DFT results

crystal; space group; case; method; remark; result
amorphous multicomponent oxide with In, Ga and Zn cations in a mole ratio of 3:2:1; -; O atom (of those within 4 Å) whose 1s level changes most at an O vacancy (charge 0); LAK with a full core hole on r²SCAN geometries; "such values missed their lab check; a learned potential made the glass; some sites may ionize in a larger cell; some sites aren't minima in HSE06; some sites include a lasting rearrangement of the glass"; "1σ width of the distribution of O K-edge absorption centroid shifts over 32 sites 0.23 eV; average shift in the center of gravity of the O K-edge absorption relative to the same atom without the defect (7 sites with 2 In and 1 Ga nearest neighbors) 0.04 eV; O K-edge NEXAFS centroid shift from the defect-free reference at the same atom, averaged over 3 sites with 3 In nearest neighbors -0.06 eV; shift of the O K-edge absorption centroid relative to the same atom without the defect, mean over the 7 sites bonded to 1 In, 1 Ga and 1 Zn -0.01 eV"
O/Ir(111) at θ = 1/4 ML, fcc hollow sites, (2×2); -; "band of the twist of CH2 bonded to C and Ir (mixed with the bend of CH bonded to two C and Pt; one mode per cell) at the reacting site after the step Pt(MeCp)Me3 → C9H15Pt* + H* (Pt(MeCp)Me3 dissociates at a C-H bond of the ring's methyl), 1.0 nm² surface cell"; r²SCAN+rVV10; "such values missed their lab check in r2SCAN+rVV10; the product may have lower forms"; "harmonic wavenumber 1071 cm⁻¹; ω_harm (D in place of H) 816 cm⁻¹"
4H-SiC; P63mc; Re on Si's site, 4H polytype, charge +1, spin 1, on the quasi-cubic site of Si, about C3v symmetry, nucleus: Si with 4 C at 1.87 to 1.91 Å, 3.09 Å from the atom with the most spin, mean of 3 alike; DD-PBE0 on HSE06 geometries; the isotropic part lacks core polarization; "A_iso(²⁹Si) -28.6 MHz; anisotropic part b of the silicon-29 hyperfine interaction (where A∥ = a + 2b) -2.30 MHz"
bare Rh(111); -; "band of the skeletal bend at CH bonded to two C and Ru (mixed with the antisymmetric Ru-C stretch of CH bonded to two C and Ru; the lower in wavenumber of 2 such; 2 modes per cell) at the reacting site after the step RuCp2 → Ru(C5H5)* + C5H5*, 1.0 nm² cell"; rev-vdW-DF2; "not checked against measurements; the product may have lower forms"; IIR per cell (E ⊥ surface) 0.0 km/mol